Simulation summary

Within harmonic transition-state theory on RPBE//rev-vdW-DF2, the reaction Ru(chd)(CO)3* → Ru(chd)(CO)2* + CO* on Ru(10-15) precovered with 5.9 O per nm² (1.69 nm² cell, chd: 1,3-cyclohexadiene) (remark: the layer rearranges into a higher form than its reference, and a lower one may exist; the search may have missed a lower arrangement of the layer; may be too fast, as any rise to the separated fragments isn't counted) is found to have a log10 γ (reaction probability per gas-phase collision with the surface, no blocking by the layer, 300 °C) of -9.9.